Within r2SCAN+rVV10, a surface Al atom (bonded to 5 O, and to O of the adsorbate; 1.9 Å below the adsorbate-free surface's top heavy atom) beside intact adsorbed SiPh(OMe)3 on a-Al₂O₃ (7.2 OH/nm²) (adsorption density 0.45 nm⁻²) (remark: one small patch, and a learned potential made the glass; the surface is metastable, as it has a lower form) is found to have a length of the shortest aluminum–oxygen bond of 1.82 angstrom, a largest bond length d(Al–O) of 2.17 angstrom and a r(Al_surf–O_ads) of 2.03 angstrom.